{"compound": "non-crystalline Al2O3 layer over a non-crystalline InGaZn4O7 underlayer", "system": "C on O's site with added H (charge +7; 2.8 Å into the amorphous InGaZn4O7 from the interface; nearest its centre are O at 0.9 Å, C at 1.3 Å and H at 1.3 Å) in a stack", "method": "PBEsol on HSE06 geometries", "remark": "atoms' shifts narrowly missed their lab check; one small model of the interface; includes a wider rearrangement of the stack; an unsure alignment; atoms move off their sites", "defect-induced In 3d BE shift in the initial-state approximation (one atom, 2.6 Å from the defect center) [eV]": 1.05, "initial-state contribution to the defect-induced O 1s binding-energy shift ΔE_B of an individual atom 2.8 Å from the defect center (algebraically lower of 2 distinct shifts at that distance) [eV]": 0.88, "defect-induced O 1s XPS binding energy shift in the initial-state approximation for the one atom of the higher-valued of 2 types located 2.8 Å from the center of the defect [eV]": 1.10, "defect-induced Ga 2p BE shift in the initial-state approximation (one atom, 2.8 Å from the defect center) [eV]": 1.14, "defect-induced O 1s BE shift in the initial-state approximation (one atom, 3.1 Å from the defect center) [eV]": 0.83, "defect-induced O 1s BE shift in the initial-state approximation (one atom, 3.2 Å from the defect center) [eV]": 0.73}